DFT results

With r2SCAN+rVV10, we obtain for SrLaCuTe3 (Cmcm) (remark: without LO-TO splitting) an ω_max(Γ) of 158 cm⁻¹.
Calculations on Ba2MnInSe5 (Cmc21) with r2SCAN+rVV10 (remark: without LO-TO splitting) yield an ω_max(Γ) of 261 cm⁻¹.
Calculations on Sr3AsN (Pnma) with r2SCAN+rVV10 (remark: without LO-TO splitting) yield an ω_max(Γ) of 431 cm⁻¹.
Calculations on MnTa2S5 (Cmcm) with r2SCAN+rVV10 (remark: has imaginary modes; without LO-TO splitting) yield an ω_max(Γ) of 403 cm⁻¹.
With r2SCAN+rVV10, we obtain for BaAgAsS4 (I-4) (remark: has imaginary modes; without LO-TO splitting) an ω_max(Γ) of 404 cm⁻¹.
Calculations on CsRb2Sb2Br9 (P-3m1) with r2SCAN+rVV10 (remark: has imaginary modes; without LO-TO splitting) yield an ω_max(Γ) of 214 cm⁻¹.
With r2SCAN+rVV10, we obtain for YZnInTe3 (Pnma) (remark: without LO-TO splitting) an ω_max(Γ) of 206 cm⁻¹.
With r2SCAN, we obtain for Li2CdSiO4 (Pmn21) (remark: without LO-TO splitting) an ω_max(Γ) of 932 cm⁻¹.
With r2SCAN, we obtain for SrPt2Ge2 (P4/nmm) (remark: has imaginary modes; without LO-TO splitting) an ω_max(Γ) of 209 cm⁻¹.
With r2SCAN, we obtain for ordered Hf0.5Zr0.5O2 (I41/a) (remark: without LO-TO splitting) an ω_max(Γ) of 712 cm⁻¹.
With r2SCAN, we obtain for Ta3B4 (Immm) (remark: without LO-TO splitting) an ω_max(Γ) of 775 cm⁻¹.
Calculations on laurionite-type strontium hydroxide iodide with r2SCAN (remark: without LO-TO splitting) yield an ω_max(Γ) of 3771 cm⁻¹.
With r2SCAN, we obtain for CaMg2CrN4 (Pmn21) (remark: without LO-TO splitting) an ω_max(Γ) of 891 cm⁻¹.
With r2SCAN, we obtain for LiCaMgSiN3 (C2/m) (remark: without LO-TO splitting) an ω_max(Γ) of 937 cm⁻¹.
Calculations on TlHPO3 (P21/c) with r2SCAN (remark: without LO-TO splitting) yield an ω_max(Γ) of 2765 cm⁻¹.
With r2SCAN, we obtain for Gd2W2O9 (P-1) (remark: without LO-TO splitting) an ω_max(Γ) of 929 cm⁻¹.
Calculations on cubic spinel zinc thioaluminate with r2SCAN (remark: without LO-TO splitting) yield an ω_max(Γ) of 442 cm⁻¹.
Calculations on LaHf2F11 (Ibam) with r2SCAN (remark: without LO-TO splitting) yield an ω_max(Γ) of 653 cm⁻¹.
Calculations on AgNbO(SeO3)2 (Cmcm) with r2SCAN+rVV10 (remark: has imaginary modes; without LO-TO splitting) yield an ω_max(Γ) of 915 cm⁻¹.
With r2SCAN, we obtain for BiRuSe (P21/c) (remark: without LO-TO splitting) an ω_max(Γ) of 272 cm⁻¹.
Calculations on KYGeS4 (P21) with r2SCAN+rVV10 (remark: without LO-TO splitting) yield an ω_max(Γ) of 427 cm⁻¹.
Calculations on TeSeO (P21/m) with r2SCAN+rVV10 (remark: has imaginary modes; without LO-TO splitting) yield an ω_max(Γ) of 614 cm⁻¹.
Calculations on La2Bi4O9 (P-3c1) with r2SCAN (remark: has imaginary modes; without LO-TO splitting) yield an ω_max(Γ) of 587 cm⁻¹.
Calculations on BaAlTaO5 (C2/c) with r2SCAN (remark: without LO-TO splitting) yield an ω_max(Γ) of 923 cm⁻¹.